crystal  system  theory  remark  stable charge across the gap of β-Ga2O3 [e]
Al on Ga's site near the interface of amorphous Al2O3 on β-Ga2O3(-201)  0.5 Å into the β-Ga2O3 from interface 1  HISS  one site in one model; shallow levels aren't counted  0.00